Computed values

DFT-PBEsol gives a neutral niobium monovacancy (next to 12 Co and 4 Nb) in TaNb$_3$Co$_8$ (P3m1, trigonal) (36-atom cell, from the pure elements) an E$_{form}$ of 2.42 eV.